Calculated properties

Compound & Symmetry & System & Functional & Remark & Result \\
\hline
Ca3Pd2As4 & C2/m & - & r2SCAN & doubtful & density of states within about 0.4 eV of the Fermi level 0.323 states/eV per atom \\
TaMoN & P4/nmm & Mg substituting for Mo, 1 in 8 & HSE06 & - & density of states within about 0.4 eV of the Fermi level 0.246 states/eV per atom \\
Ca-Ag-Cu-Sn compound Ca$_2$AgCu$_3$Sn$_4$ & #21 & point defect Zr$_{\mathrm{Ca}}$, 1-in-6 replacement & r2SCAN & - & density of states within about 0.4 eV of the Fermi level 0.346 states/eV per atom \\
Ti-Ir-Al compound TiIr$_2$Al & #139 & point defect Ag$_{\mathrm{Ir}}$, 1-in-16 replacement & MVS & - & density of states within about 0.4 eV of the Fermi level 0.360 states/eV per atom \\
fluorite-type PtIn$_2$ & - & point defect Mg$_{\mathrm{In}}$, 1-in-16 replacement & r2SCAN & - & density of states within about 0.4 eV of the Fermi level 0.391 states/eV per atom \\
Pt3In2 & P63/mmc & Sb substituting for In (site 3 of 3), 1 in 16 & HSEsol & - & density of states within about 0.4 eV of the Fermi level 0.189 states/eV per atom \\
scandium telluride (ScTe) & #194 & point defect Au$_{\mathrm{Sc}}$, 1-in-16 replacement & SCAN+rVV10 & - & density of states within about 0.4 eV of the Fermi level 0.625 states/eV per atom \\
MnFeIr$_2$Co$_2$Ga$_2$ & #115 & point defect Ru$_{\mathrm{Fe}}$, 1-in-4 replacement & r2SCAN & - & density of states within about 0.4 eV of the Fermi level 0.385 states/eV per atom; spin polarisation near the Fermi level 21.38 %; net spin moment of the cell 36.84 μB; largest spin moment on one atom 3.499 μB \\
VW4Si10 & Fmmm & - & HSE06 & - & density of states within about 0.4 eV of the Fermi level 0.188 states/eV per atom \\
LaCo$_2$BP & #107 & neutral point defect V$_{\mathrm{Co}}$, simulation box of 25 atoms & PBEsol & - & density of states within about 0.4 eV of the Fermi level 0.586 states/eV per atom \\
zirconium nickel silicide (Zr$_2$NiSi$_3$) & #69 & point defect Ti$_{\mathrm{Zr}}$ (next to 2 Ni and 10 Si), 1-in-8 replacement & r2SCAN+SOC & - & density of states within about 0.4 eV of the Fermi level 0.286 states/eV per atom \\
Ta4Mo3 & I4/mmm & Hf substituting for Ta (14-fold site), 1 in 20 & HSE06 & - & density of states within about 0.4 eV of the Fermi level 0.789 states/eV per atom \\
titanium chromium nitride (Ti$_3$CrN$_4$) & #47 & - & v2-sregTM & - & density of states within about 0.4 eV of the Fermi level 0.423 states/eV per atom; spin polarisation near the Fermi level 2.78 %; largest spin moment on one atom 2.332 μB \\
CoCuInBi & Pmn21 & - & vdW-DF3-opt2 & - & density of states within about 0.4 eV of the Fermi level 0.686 states/eV per atom \\
Ti-Nb-Ga compound TiNb$_2$Ga$_4$ & #139 & neutral point defect V$_{\mathrm{Ti}}$, simulation box of 28 atoms & PBEsol & - & density of states within about 0.4 eV of the Fermi level 0.475 states/eV per atom \\
zirconium ruthenium silicide (ZrRuSi) & #9 & neutral point defect V$_{\mathrm{Zr}}$ (9-fold site), simulation box of 36 atoms & PBEsol & - & density of states within about 0.4 eV of the Fermi level 0.428 states/eV per atom \\
Sn$_2$Si$_2$CGe$_3$ & #35 & - & rMS-RPBEl & - & density of states within about 0.4 eV of the Fermi level 0.043 states/eV per atom \\
Ta-Cr-Mn compound Ta$_2$CrMn$_3$ & #166 & point defect W$_{\mathrm{Ta}}$, 1-in-8 replacement & r2SCAN & doubtful & density of states within about 0.4 eV of the Fermi level 0.742 states/eV per atom; spin polarisation near the Fermi level 21.11 %; net spin moment of the cell 18.98 μB; largest spin moment on one atom 2.358 μB \\
tantalum platinum telluride (TaPtTe$_5$) & #11 & neutral point defect V$_{\mathrm{Ta}}$, simulation box of 28 atoms & r2SCAN+D3(BJ) & - & density of states within about 0.4 eV of the Fermi level 0.335 states/eV per atom \\
iron zinc tin oxide (FeZnSnO$_4$) & #74 & neutral point defect Fe$_{\mathrm{Sn}}$, simulation box of 28 atoms & r2SCAN & - & density of states within about 0.4 eV of the Fermi level 0.184 states/eV per atom; spin polarisation near the Fermi level -96.76 %; net spin moment of the cell 22.02 μB; largest spin moment on one atom 3.779 μB \\
antiperovskite Co$_3$ZnC & - & point defect Cd$_{\mathrm{Zn}}$, x_Cd = 25% & LDA & - & density of states within about 0.4 eV of the Fermi level 1.097 states/eV per atom; spin polarisation near the Fermi level -24.24 %; net spin moment of the cell 3.616 μB; largest spin moment on one atom 0.326 μB \\
Ni-Pt-Ag-Cu compound NiPtAg$_4$Cu$_{10}$ & #6 & - & OFR2 & - & density of states within about 0.4 eV of the Fermi level 0.399 states/eV per atom \\
Ca-Pt-In-Al compound Ca$_2$Pt$_3$InAl$_4$ & #115 & point defect Hg$_{\mathrm{In}}$, 1-in-4 replacement & LDA & - & density of states within about 0.4 eV of the Fermi level 0.481 states/eV per atom \\
Co-Pd-Zn compound CoPdZn$_6$ & #123 & - & HSE06 & - & density of states within about 0.4 eV of the Fermi level 0.341 states/eV per atom \\
Sr-Pd-Au-Ga compound Sr$_2$Pd$_4$AuGa$_3$ & #115 & - & r2SCAN+SOC & - & density of states within about 0.4 eV of the Fermi level 0.439 states/eV per atom \\
Hf-Pd-Ag compound HfPd$_6$Ag & #123 & - & HSE06 & - & density of states within about 0.4 eV of the Fermi level 0.510 states/eV per atom \\
titanium platinum silicide (Ti$_3$Pt$_2$Si$_3$) & #63 & - & HSEsol & - & density of states within about 0.4 eV of the Fermi level 0.405 states/eV per atom \\
Co2Ni3Pt5Cu6 & P1 & - & PBEsol & - & density of states within about 0.4 eV of the Fermi level 1.015 states/eV per atom; spin polarisation near the Fermi level -39.20 %; largest spin moment on one atom 1.750 μB; energy of mixing from CoNi4Cu3 and CoPt4Cu3 in the Cm structure -20.15 meV/atom \\
W4AlSe8 & F-43m & Br substituting for Se (4-fold site), 1 in 16 & mBEEF & doubtful: the cells may differ in a second way, such as a distortion that only some of them made, so their differences needn't come from the stated change & density of states within about 0.4 eV of the Fermi level 0.421 states/eV per atom \\
PtPd3Ga4 & R3 & Au substituting for Pd, 1 in 12 & LDA & - & density of states within about 0.4 eV of the Fermi level 0.205 states/eV per atom \\
Ti-Ag-In compound Ti$_4$AgIn$_3$ & #69 & point defect Cd$_{\mathrm{In}}$ (next to 4 Ag and 8 Ti), 1-in-12 replacement & HISS & - & density of states within about 0.4 eV of the Fermi level 0.627 states/eV per atom \\
MgZr4Cu & P4/mmm & Au substituting for Mg, 1 in 4 & BLYP & - & density of states within about 0.4 eV of the Fermi level 0.901 states/eV per atom \\